| Crystal | System | Functional | Remark | Eth (thermochemical, 0 K) [eV] |
|---|---|---|---|---|
| gas-phase O⁺ formation via e⁻ + PtO → Pt + O⁺ + 2e⁻ | - | CCSD(T)//ωB97X-D3(BJ) | not checked against measurements; some of this molecule's thresholds have a large triples correction; includes a large, rough spin-orbit shift; a ground state's spin is unsure | 17.54 |
| ion-pair production in the gas phase (e + FeOBr → FeO⁺ + Br⁻ + e) | - | r2SCAN-D4//ωB97X-D3(BJ) | not checked against measurements | 8.85 |
| gas-phase dissociative ionization e⁻ + GeH2(OMe)2 → GeH2(OMe)⁺ + OCH3 + 2 e⁻ | - | ωB97M-V//ωB97X-D3(BJ) | not checked against measurements | 11.07 |
| dissociative ionization of gaseous RuCl2Br2 into RuClBr2 + Cl⁺ + 2 e⁻ by electron impact | - | PBE0-D3(BJ)//ωB97X-D3(BJ) | not checked against measurements | 15.45 |
| gas-phase dissociative electron attachment e⁻ + LaCl2(OMe) → LaCl(OMe) + Cl⁻ | - | r2SCAN-D4//ωB97X-D3(BJ) | not checked against measurements | 1.70 |
| the gas-phase dissociative ionization e⁻ + C2F2 → C2F + F⁺ + 2 e⁻ | parent molecule: difluoroacetylene | PBE0-D3(BJ)//ωB97X-D3(BJ) | - | 22.81 |
| gas-phase ion-pair process e⁻ + IrCl3(OH) → IrCl3⁺ + OH⁻ + e⁻ | - | ωB97M-V//ωB97X-D3(BJ) | not checked against measurements; a ground state's spin is unsure | 10.26 |
| the gas-phase dissociative electron attachment e⁻ + CoCp(N2) → Co(N2) + Cp⁻ | - | B2GP-PLYP-D3(BJ)//ωB97X-D3(BJ) | not checked against measurements; a ground state's spin is unsure | 2.08 |
| the gas-phase ion-pair formation e⁻ + BH3(SMe2) → BH2(SMe2)⁺ + H⁻ + e⁻ | - | PBE0-D3(BJ)//ωB97X-D3(BJ) | not checked against measurements | 9.23 |
| gas-phase dissociative ionization e⁻ + HfF(NMe2) → HfF⁺ + NMe2 + 2 e⁻ | - | r2SCAN-D4//ωB97X-D3(BJ) | not checked against measurements | 10.69 |
| electron ionization of gaseous SiO(OH) with neutral loss of SiO to leave OH⁺ and 2 free electrons | - | CCSD(T)//ωB97X-D3(BJ) | not checked against measurements | 15.48 |
| the gas-phase ion-pair formation e⁻ + CH3CHFCH3 → CH3CHFCH2⁺ (rearranged) + H⁻ + e⁻ | parent molecule: 2-fluoropropane | PBE0-D3(BJ)//ωB97X-D3(BJ) | not checked against measurements | 10.45 |